{"formula": "CaPb₂Cl₆", "sg": "P-62m", "xc": "DFT (r2SCAN)", "electronic permittivity": 4.64}
{"formula": "MoTeSe", "sg": "Pnma", "xc": "DFT (r2SCAN)", "electronic permittivity": 13.10, "lowest optical vibration at Γ [cm⁻¹]": 15, "highest vibration at Γ, with the longitudinal shift [cm⁻¹]": 323}
{"formula": "BiMgO2Br", "sg": "Cmcm", "xc": "hybrid DFT (HSE06)", "electronic permittivity": 4.28, "lowest optical vibration at Γ [cm⁻¹]": 27, "highest vibration at Γ, with the longitudinal shift [cm⁻¹]": 625}
{"formula": "RbBiO2", "sg": "C2/c", "xc": "DFT (r2SCAN)", "electronic permittivity": 3.70, "lowest optical vibration [cm⁻¹]": 59, "highest vibration at Γ, with the longitudinal shift [cm⁻¹]": 592}
{"formula": "LiAl(CN2)2", "sg": "C2/m", "xc": "hybrid DFT (HSE06)", "electronic permittivity": 3.39, "lowest optical vibration at Γ [cm⁻¹]": 182, "highest vibration at Γ, with the longitudinal shift [cm⁻¹]": 2348}
{"formula": "InMoO₄", "sg": "C2/m", "xc": "DFT (r2SCAN)", "electronic permittivity": 6.68}
{"formula": "Na₁₃Mg₄(CO₃)₈Cl₅", "sg": "F23", "xc": "DFT (r2SCAN)", "electronic permittivity": 2.38, "lowest optical vibration [cm⁻¹]": 69, "highest vibration at Γ, with the longitudinal shift [cm⁻¹]": 1562, "polar coupling factor 1/ε∞ − 1/ε0": 0.267}
{"formula": "MgHg2ZnS4", "sg": "I-42m", "xc": "DFT (r2SCAN)", "electronic permittivity": 6.28, "lowest optical vibration at Γ [cm⁻¹]": 34, "highest vibration at Γ, with the longitudinal shift [cm⁻¹]": 362}
{"formula": "K₄BaV₂S₈", "sg": "Ibam", "xc": "DFT (r2SCAN)", "electronic permittivity": 4.46}
{"formula": "LiMgSCl", "sg": "Pmc21", "xc": "DFT (r2SCAN)", "electronic permittivity": 3.04, "lowest optical vibration at Γ [cm⁻¹]": 57, "highest vibration at Γ, with the longitudinal shift [cm⁻¹]": 450}
{"formula": "KTiF₅", "sg": "P4/m", "xc": "DFT (r2SCAN)", "electronic permittivity": 2.13, "lowest optical vibration at Γ [cm⁻¹]": 40, "highest vibration at Γ, with the longitudinal shift [cm⁻¹]": 737, "lowest polar vibration [cm⁻¹]": 97, "static birefringence": 1.06}
{"formula": "indium(I) bromide", "sg": "Cmcm", "xc": "DFT (r2SCAN)", "electronic permittivity": 7.46, "expt.": "electronic permittivity 6.5"}